InGaZnO4 in the amorphous phase, O atom (bonded to 1 In, 1 Ga and 1 Zn; 3.31 Å from the defect) at interstitial H (charge -1; as a hydroxyl; nearest metals Zn at 2.4 Å, In at 2.6 Å, In at 2.6 Å, Zn at 2.8 Å and In at 3.2 Å)
functional: HSE06 on r²SCAN geometries
remark: such values missed their lab check; a learned potential made the glass; it may ionize in a larger cell; metals trap two of the electrons, and in HSE06 such forms are almost never as stable as charge +1; includes a lasting rearrangement of the glass
quadrupole coupling C_Q of ¹⁷O: -4.21 MHz